Simulation summary

We ran ωB97X-D3(BJ) on gaseous Ti(OMe)4(OH2)⁺ (doublet, cation of: aquatetramethoxotitanium) and found that its highest single-ligand methoxide spin population (Hirshfeld analysis) is 0.94 and its Hirshfeld spin population on the aqua ligand is 0.0.
We ran ωB97X-D3(BJ) on gaseous Ti(OMe)3(SMe)⁺ (doublet, cation of: (methanethiolato)trimethoxotitanium) and found that its highest single-ligand methoxide spin population (Hirshfeld analysis) is 0.02 and its Hirshfeld spin population on the methanethiolato ligand is 0.95.